Computed values

## NiSn<sub>2</sub>F<sub>6</sub> in C2/c
HSE06 hybrid DFT results
computed band-gap energy: 4.33 eV

## P (phosphorus) in Amm2
r²SCAN+rVV10 results
bulk/shear modulus ratio: 1.55
longitudinal wave velocity: 4.43 km/s
transverse elastic wave velocity v<sub>t</sub>: 2.61 km/s
average elastic wave velocity v<sub>m</sub>: 2.89 km/s
Debye temperature (Θ<sub>D</sub>): 310 K
κ<sub>L</sub>,min: 0.70 W/mK
expt.: P (red): Debye temperature = 800 K (298 K)

## ordered Cs<sub>1.5</sub>Rb<sub>0.5</sub>MgBr<sub>4</sub> in P-3m1
r²SCAN+rVV10 shifted to the HSE06 gap results
refractive index n (λ → ∞): 1.64
optical dielectric constant: 2.68
589 nm refractive index: 1.66
long-wavelength birefringence: 0.030
Δn at 589 nm: 0.032
reciprocal dispersive power: 38

## CaIr<sub>5</sub>Zn<sub>7</sub> in Imm2
r2SCAN meta-GGA results
average volume of calcium atoms by Bader partitioning: 12.7 Å^3
average volume of iridium atoms by Bader partitioning: 20.0 Å^3
average volume of zinc atoms by Bader partitioning: 13.0 Å^3

## CaPd<sub>2</sub>Si<sub>2</sub> in I4/mmm
r2SCAN meta-GGA results
ε<sub>1</sub> at 633 nm: -10
Im(ε) at 633 nm: 11

## ScHfZn<sub>2</sub> in P4/mmm
r2SCAN meta-GGA results
electric field gradient V<sub>zz</sub> at Sc: -1.19 ×10²¹ V/m²
EFG asymmetry (Sc): 0.00
Sc quadrupolar coupling magnitude: 6.32 MHz
highest zero-field quadrupole resonance frequency of the Sc nuclei: 1.35 MHz
electric field gradient V<sub>zz</sub> at Hf: 5.77 ×10²¹ V/m²
EFG asymmetry (Hf): 0.00

## SrSnS<sub>3</sub> in Cmcm
r2SCAN meta-GGA results
ΔE<sub>hull</sub>: 58 meV atom⁻¹
crystal binding energy relative to isolated atoms: 4.03 eV per atom
density: 4.35 g/cm3
spin-orbit-corrected formation energy per atom: -1.238 eV per atom

## La<sub>2</sub>AuSn<sub>3</sub> in Fmmm
r2SCAN meta-GGA results
average volume of lanthanum atoms by Bader partitioning: 25.1 Å^3
average volume of gold atoms by Bader partitioning: 29.3 Å^3
average volume of tin atoms by Bader partitioning: 30.4 Å^3

## τ-phase U<sub>2</sub>Co<sub>21</sub>B<sub>6</sub>
r2SCAN meta-GGA results
E<sub>form</sub>: -0.18 eV per atom

## ThRh in Cmcm
r2SCAN meta-GGA results
avg. Im ε<sub>inter</sub> for λ from 800 to 2500 nm: 23

## HoAgPb in P63mc
r2SCAN meta-GGA results
C<sub>11</sub>: 131 GPa
C<sub>12</sub>: 70.3 GPa
C<sub>13</sub>: 38.4 GPa
C<sub>33</sub>: 108 GPa
C<sub>44</sub>: 45.0 GPa

## RbFeRu<sub>2</sub>O<sub>8</sub> in C2/m
r²SCAN+U results
per-atom electron population of the occupied O(2p) states: 4.8
mean energy of the filled oxygen 2p states measured from the valence band edge: -4.30 eV